[detailed balance with unit sticking on rev-vdW-DF2] CH3CCH adsorbed on Si-terminated PtSi(011) (axes b < a < c) (remark: this method missed its lab check on binding energies): log10 k_des (s⁻¹) at 200 °C = -5.7, log10 k_des (s⁻¹) at 300 °C = -1.7, log10 k_des (s⁻¹) at 400 °C = 1.0
[r2SCAN+rVV10//rev-vdW-DF2] reaction 13/3 Al(C2H5)3(g) + TiBr4(g) → Al3Ti(s) + 4/3 AlBr3(g) + 13 C2H4(g) + 13/2 H2(g) (remark: this method missed its lab check, putting depositions too far uphill): reaction energy without zero-point or thermal corrections = 12.10 eV, ΔG_rxn (200 °C, each gas at 1 bar) = 0.88 eV, ΔG_rxn (300 °C, each gas at 1 bar) = -1.08 eV, ΔG_rxn (400 °C, each gas at 1 bar) = -3.02 eV
[LDA] Hf₀.₅Zr₀.₅O₂ (polar orthorhombic, No. 29) doped with Nb on 6.25% of cation sites and N on 3.12% of anion sites, stress-free, one Hf₁₅Zr₁₅Nb₂O₆₂N₂ SQS, monodomain, 1 = long axis, 3 = polarization direction with fluorite as the nonpolar reference (remark: not checked against measurements): piezoelectric modulus e33 = -1.57 C/m², piezoelectric modulus e31 = -1.47 C/m², piezoelectric modulus e32 = -1.65 C/m², piezoelectric modulus e15 = -0.25 C/m², piezoelectric modulus e24 = 0.82 C/m²
[r2SCAN + defect scattering theory] cubic YAl₂ [Fd3̄m, cubic], Y antisite on the Al site (Y_Al) (remark: not checked against measurements): residual resistivity per atomic percent in the dilute limit = 52.0 μΩ cm per at.%
[r2SCAN with HSE06 band edges] CuAu-ordered GaAlAs2 [P-4m2], Ge on Ga's site, an ordered alloy, with the pure elements as reservoirs (remark: not checked against measurements): formation energy (EF = Eg/2) = 1.19 eV, favoured charge state with the Fermi energy at the middle of the band gap = 1 e
[BEEF-vdW on rev-vdW-DF2 geometries] pristine m-HfO₂(1̄11), ordered monolayer of the carboxylic acid C19H38O2 (R-COOH → RCOO* + H*, R = octadecyl, H* on a surface anion), 1-molecule cell, 2.29 molecules/nm² (remark: this kind of calculation missed its lab check; such changes were mostly too negative): ΔΦ (vacuum level shift, no band bending) = -1.35 eV
[CCSD(T)//ωB97X-D3(BJ)] the gas-phase dissociative electron attachment e⁻ + SbOF → SbF⁻ + O (remark: not checked against measurements): thermochemical threshold at 0 K = 3.51 eV
[r2SCAN+rVV10] bare Ru(0001) surface, reaction HfCl4 → HfCl3* + Cl* at a full inhibitor layer of methanethiol (bound by MeSH → CH3S* + ½ H2; 6.3 per nm²), 1.57 nm² periodic slab model (remark: not checked against measurements): adsorbed-product state energy with respect to the isolated reactants = -0.87 eV
[PBEsol] cubic AlRu [Pm3̄m, cubic], one-dimensional strain normal to (100), laterally clamped (remark: past the first instability in r2SCAN): true stress at 18% tensile strain = 34.2 GPa, true stress at 21% tensile strain = 35.6 GPa, true stress at 24% tensile strain = 35.6 GPa
[r2SCAN+rVV10] Si0.5Ge0.5(100)-(2×1), with one Cl on each dimer atom, etch step (*Ge)2(*GeCl)SiCl → the surface without it + SiCl2(g) (SiCl2 leaving, with its neighbour's Cl), at the Si that starts bonded to Cl at 2.04, Ge at 2.38, Ge at 2.39 and Ge at 2.46 Å, whose 2.39 Å bond breaks, whose 2.38 Å bond breaks, whose 2.46 Å bond breaks, 1.22 nm² cell (remark: for the first to leave a perfect terrace; its k-points omit Γ, so the gap may be too wide; one random arrangement of the alloy): vacuum-referenced energy of the slab's highest occupied state after reaction and desorption of any volatile product = -6.25 eV, vacuum-aligned lowest unoccupied level of the product slab, free of gaseous products = -5.60 eV
[PBEsol] tetragonal (P42/nmc) Hf0.5Zr0.5O2 with Ca on 6.25% of the cation sites and compensating vacancies on 3.12% of the O sites, clamped to the polar phase's (111) plane at 0% biaxial strain, in its own lowest orientation, one quasi-random Hf15Zr15Ca2O62 cell (remark: not checked against measurements; the tetragonal cell is distorted, and is tetragonal only on average): smallest pseudocubic lattice constant = 5.086 angstrom, median of the three pseudocubic lattice parameters = 5.097 angstrom, pseudocubic long-axis length = 5.171 angstrom
[HSE06] one N atom replacing one O atom in a-InGaZnO₄, O site with Ga–O = 1.89 Å, Zn–O = 2.07, 2.15 Å and In–O = 2.13 Å before defect formation (remark: a learned potential made the glass; not checked against measurements, and a related check on crystals missed; one site in one model): ε(1-/1+) − Ev = 1.84 eV
[PBE0-D3(BJ)//ωB97X-D3(BJ)] the gas-phase dissociation AgO → Ag + O (remark: not checked against measurements): bond cleavage energy at 0 K = 1.91 eV
[r2SCAN+rVV10] (2×2) phase of fcc-site O on Ir(111) at 1/4 ML coverage, C atom (bonded to H, 2 C and Ir; one of 7 alike) of intact adsorbed (1,3-cyclohexadiene)(methylcyclopentadienyl)iridium, coverage = 0.98/nm2: r(C-H) = 1.08 angstrom, min. C-C bond distance = 1.41 angstrom, max. C-C bond distance = 1.48 angstrom, r(C-Ir) = 2.20 angstrom, height along the surface normal, measured from the adsorbate-free slab's topmost heavy atom = 1.8 angstrom
[r2SCAN ΔSCF on r2SCAN+rVV10 geometries] pristine NiSi(010) in the Pnma setting with b as the smallest lattice parameter, C atom (in CO; bonded to O, and to Ni of the surface) of reacted Mo(CO)6 (split into C5MoO5 (on Ni and Si) and CO (on Ni)), coverage = 0.89/nm2 (remark: its lab check passed, but had no case like this; the thin slab distorts; the surface is metastable, as it has a lower form; other products may be lower): binding energy Eb of the carbon 1s level with respect to the Fermi energy after calibration to one experimental line = 286.29 eV
[optB88-vdW//r2SCAN+rVV10] amorphous SiO₂ with 4.1 OH per 100 Å² of surface, reaction O-[C4H12NSi]* + Hf(OtBu)4 → O-Hf(OtBu)3* + [C4H12NSi]OtBu (Hf(OtBu)4 = tetrakis(tert-butoxo)hafnium) at a full inhibitor layer of bis(dimethylamino)dimethylsilane (bound by SiMe2(NMe2)2 + H* → SiC4H12N* + C2H7N; 2.1 per nm²), less one molecule per cell,, 1.45 nm² periodic slab model (remark: not checked against measurements; one patch of a glass that a learned potential made; the reference layer relaxed to a lower form; the slab has a lower form): adsorbed-product state energy with respect to the isolated reactants = -0.57 eV, energy of the separated products relative to the separated reactants = 0.06 eV